{"formula": "ordered Zr0.5Ti0.5PtSi", "sg": "P-4m2", "xc": "PBEsol+SOC", "remark": "doubtful: it includes the strain energy of another functional's geometry", "heat of formation [eV/atom]": -1.0}
{"formula": "Hf2AlN", "sg": "R-3m", "xc": "BLYP", "heat of formation [eV/atom]": -1.0}
{"formula": "Cs2SnBrCl3I2", "sg": "Fmm2", "xc": "LDA", "heat of formation [eV/atom]": -1.6}
{"formula": "CaPbF6", "sg": "R-3", "xc": "LDA", "remark": "doubtful: it relaxed to a cell whose proportions differ from the given one's by over 8%", "heat of formation [eV/atom]": -2.8}
{"formula": "Pb4CGe3", "sg": "P-4m2", "xc": "AM05", "heat of formation [eV/atom]": 0.7}
{"formula": "Li3Y6Al2In", "sg": "Immm", "xc": "r2SCAN", "heat of formation [eV/atom]": -0.3}
{"formula": "TaCo3Zn2", "sg": "P4/mmm", "xc": "LDA", "remark": "doubtful: it includes the strain energy of another functional's geometry", "heat of formation [eV/atom]": -0.2}
{"formula": "SrIrZn2", "sg": "R3m", "xc": "LDA", "remark": "doubtful: it includes the strain energy of another functional's geometry", "heat of formation [eV/atom]": -0.3}
{"formula": "KNaCa2Br6", "sg": "R3", "xc": "MACE-MPA-0+D3(BJ) (machine-learned potential)", "heat of formation [eV/atom]": -2.2}
{"formula": "ordered Cs0.25Rb0.75Br2", "sg": "Cm", "xc": "PBEsol+D3(BJ)", "remark": "doubtful: it includes the strain energy of another functional's geometry", "heat of formation [eV/atom]": -1.5}
{"formula": "Cu4O3", "sg": "I41/amd", "xc": "WC", "remark": "doubtful: it includes the strain energy of another functional's geometry", "heat of formation [eV/atom]": -0.5}
{"formula": "Hf4AgCu", "sg": "P4/mmm", "xc": "vdW-DF-cx", "heat of formation [eV/atom]": -0.1}
{"formula": "SrGeS2", "sg": "Pm", "xc": "WC", "heat of formation [eV/atom]": -1.4}
{"formula": "SrPb2Se3", "sg": "P-3m1", "xc": "PBEsol", "heat of formation [eV/atom]": -1.0}
{"formula": "PtNiCu2", "sg": "P4/mmm", "xc": "r2SCAN", "heat of formation [eV/atom]": -0.1}
{"formula": "La2YFe2RuSi6", "sg": "C2/m", "xc": "HSE06", "heat of formation [eV/atom]": -0.5}